Simulation summary

Compound & Case & Method & Remark & Minimum He ion energy to give the threshold recoil [eV] & Minimum Ne ion energy to give the threshold recoil [eV] & Minimum Ar ion energy to give the threshold recoil [eV] & Minimum Kr ion energy to give the threshold recoil [eV] & Minimum Xe ion energy to give the threshold recoil [eV] & Minimum electron energy to give the threshold recoil [keV] \\
\hline
hydroxylated monoclinic HfO2(001), with 7.6 bridging OH per nm², then modified (OH replaced by F: 0.9 per nm²) & recoil ejection of Hf from the surface, Hf launched straight out along the surface normal, 5×Hf-O + 1×Hf-F bonds, 1.75 Å under the highest atom, A = 1.06 nm², T = 0 K & r2SCAN molecular dynamics & not checked against measurements; may be off, as the trajectory didn't conserve energy well; it passes close to another atom; from the kinematics of one elastic head-on hit from behind, so not a sputtering threshold & 198 & 46.5 & 28.4 & 19.5 & 17.4 & 782 \\